## potassium silver indium chloride (K₂AgInCl₆) in P2₁/c
r2SCAN+rVV10 results
mean Bader basin volume (K): 20.9 Å³
mean Bader basin volume (Ag): 18.9 Å³
mean Bader basin volume (In): 13.6 Å³
mean Bader basin volume (Cl): 30.8 Å³

## yttrium ruthenium zinc boride (YRu₂Zn₂B) in P4/mmm
r²SCAN results
mean Bader basin volume (Y): 15.6 Å³
mean Bader basin volume (Ru): 17.9 Å³
mean Bader basin volume (Zn): 15.8 Å³
mean Bader basin volume (B): 9.3 Å³